Computed values

Calculations on the reaction MoO2Cl2 → MoO2Cl* + Cl* at a full inhibitor layer of pyridine (bound by pyridine → pyridine*; 2.5 per nm²) on bare ruthenium(0001) (1.57 nm² surface unit cell, gas-phase pressure of 10 Pa) with transition-state theory on rev-vdW-DF2//r2SCAN+rVV10 (remark: not checked against measurements; a lower path may exist; from a constrained structure, not a true saddle; the inhibitors move aside, over an unknown barrier; the top may be a constrained point on the way into the layer; with estimated vibrations) yield a log10 of the net rate per site in s⁻¹, ignoring competing reactions (250 °C) of -0.7, a log10 of the net rate per site in s⁻¹, ignoring competing reactions (400 °C) of 2.0 and a log10 of the net rate per site in s⁻¹, ignoring competing reactions (550 °C) of 1.5. Calculations on the reaction In-O + HF → In-F + H-O of one molecule with one In-O bond in amorphous In2O3 network (lowest obtained in a survey of bonds of the same type) with r2SCAN on r2SCAN+rVV10 geometries (remark: the same calculation in r2SCAN+rVV10 missed its lab check on reaction energies; a learned potential made the glass; the search is unsure in glasses with a metal; the attacked bond doesn't fully break) yield a reaction energy (from the free gas and the empty glass, negative if favourable) of -1.23 eV.